Simulation summary

1. BaCoSeSO8 (Cm), spins up-up-down: PBE0 (remark: doubtful) ΔE with respect to the parallel-spin start 5.186 meV per Co atom
2. Ir5Co (Amm2), spins 90° spiral: DFT (PBEsol) (remark: doubtful) ΔE with respect to the parallel-spin start 6.078 meV per Co atom
3. Ca₃CoO (Pm3̄m), magnetic ordering: 120° spiral: r2SCAN meta-GGA (remark: doubtful) ΔE with respect to the parallel-spin start 50.18 meV per Co atom